HSE06 on r²SCAN geometries run on SiC (space group F-43m), slip by 1/2[1-10] on the (111) plane, shuffle set, free-electron concentration of 10×10²⁰ cm⁻³ (remark: not checked against measurements) finished: γus (normal relaxation only) = 4154 mJ/m²
HSE06 on r²SCAN geometries run on zinc telluride (ZnTe) (space group F-43m), slip by 1/2[1-10] on the (111) plane, on the shuffle plane, slip plane compressed equibiaxially by 2% (remark: not checked against measurements) finished: γus (normal relaxation only) = 721 mJ/m²
r²SCAN run on BN (space group P6_3mc), slip by 1/3[2-1-10] on the (0001) plane, on the shuffle plane (remark: not checked against measurements) finished: γus (normal relaxation only) = 7544 mJ/m², position of the unstable stacking fault as a fraction of the slip vector (normal relaxation only) = 0.5, maximum restoring stress, relaxation along the plane normal only = 95.45 GPa
LDA on r²SCAN geometries run on Ge (space group P6_3/mmc), slip by 1/3[1-100] on the (0001) plane, cut through the narrowly spaced double layer, i.e. the glide set (remark: not checked against measurements) finished: γus (normal relaxation only) = 1529 mJ/m², generalized stacking fault energy (GSFE) at the end of the slip path, relaxed only normal to the fault plane = -45.3 mJ/m²
RPBE on r²SCAN geometries run on Hf (space group P63/mmc), slip by 1/3[1-100] on (0001), under 3% tensile strain along the plane's normal, counting the work against that constant stress (remark: not checked against measurements) finished: γus (normal relaxation only) = 358 mJ/m², generalized stacking fault energy (GSFE) at the end of the slip path, relaxed only normal to the fault plane = 235 mJ/m²
RPBE on r²SCAN geometries run on V (space group Im-3m), slip by 1/2[1-11] on (110), under 3% compressive strain along the plane's normal, counting the work against that constant stress (remark: not checked against measurements) finished: γus (normal relaxation only) = 768 mJ/m²
RPBE on r²SCAN geometries run on Cu3Au (space group Pm-3m), slip by 1/6[11-2] on (111), between atomic planes 2.16 Å apart (remark: not checked against measurements) finished: γus (normal relaxation only) = 157 mJ/m², generalized stacking fault energy (GSFE) at the end of the slip path, relaxed only normal to the fault plane = 128 mJ/m²
PBEsol on r²SCAN geometries run on tantalum carbide (TaC) (space group Fm-3m), slip by 1/6[-1-12] on the (111) plane (remark: not checked against measurements) finished: γus (normal relaxation only) = 1735 mJ/m², generalized stacking fault energy (GSFE) at the end of the slip path, relaxed only normal to the fault plane = 651 mJ/m²
r²SCAN run on Pd (space group Fm-3m), slip by 1/2[110] on the (001) plane (remark: not checked against measurements) finished: γus (normal relaxation only) = 687 mJ/m², position of the unstable stacking fault as a fraction of the slip vector (normal relaxation only) = 0.5, maximum restoring stress, relaxation along the plane normal only = 8.88 GPa
r²SCAN run on cobalt silicide (CoSi2) (space group Fm-3m), glide by [100] on the (001) slip plane, interplanar spacing at the slip plane 1.37 Å, 3% tensile strain normal to the slip plane, work against the constant normal stress included (remark: not checked against measurements) finished: γus (normal relaxation only) = 1821 mJ/m², position of the unstable stacking fault as a fraction of the slip vector (normal relaxation only) = 0.28, maximum restoring stress, relaxation along the plane normal only = 20.17 GPa
HSE06 on r²SCAN geometries run on GaAs (space group F-43m), slip by 1/2[110] on (001), between atomic planes 1.42 Å apart (remark: not checked against measurements) finished: γus (normal relaxation only) = 2308 mJ/m²
r²SCAN run on aluminum nitride (AlN) (space group P6_3mc), slip by 1/3[-12-10] on the (10-10) plane, slip plane between atomic planes 1.79 Å apart, n = 10×10²⁰ cm⁻³ (remark: not checked against measurements) finished: γus (normal relaxation only) = 2656 mJ/m², position of the unstable stacking fault as a fraction of the slip vector (normal relaxation only) = 0.5, maximum restoring stress, relaxation along the plane normal only = 27.41 GPa